Simulation summary

Task: estimate the AM05 result for CuIn4Sb4S in R3m.
Answer: density of states within about 0.2 eV of the Fermi level 0.505 states/eV per atom

Q: What does MS2 give for TaMoVCrC2 in P4mm (+1% uniaxial strain along [110])?
A: The density of states within about 0.2 eV of the Fermi level is 0.506 states/eV per atom.

Task: estimate the r²SCAN result for SrCaNi2Zn in Imm2 (on the lattice of SrCaPd2Zn).
Answer: density of states within about 0.2 eV of the Fermi level 0.560 states/eV per atom

Q: What does r²SCAN+rVV10 give for MnCuF6 in R-3 (on the lattice of MnAgF6)?
A: The density of states within about 0.2 eV of the Fermi level is 0.457 states/eV per atom, the spin polarisation near the Fermi level is -100 % and the largest spin moment on one atom is 2.570 μB.

Q: What does DFT-LDA give for TiPdSi2 in Pmn2_1?
A: The density of states within about 0.2 eV of the Fermi level is 0.430 states/eV per atom.

Task: estimate the rVV10 result for Mo2TiTe6 in C2/m (on the lattice of Zr2TiTe6).
Answer: density of states within about 0.2 eV of the Fermi level 0.636 states/eV per atom

Task: estimate the GGA-PBEsol result for MgRu2Al3 in P4/mmm.
Answer: density of states within about 0.2 eV of the Fermi level 0.236 states/eV per atom, shear modulus (Hill average) 88.07 GPa, Young's modulus (Hill average) 213.8 GPa, elastic constant C11 283.3 GPa, elastic constant C12 90.27 GPa and elastic constant C13 81.52 GPa

Task: estimate the GGA-PBEsol result for LiPtGa in P6_3/mmc (on the lattice of ZrPtGa).
Answer: density of states within about 0.2 eV of the Fermi level 0.347 states/eV per atom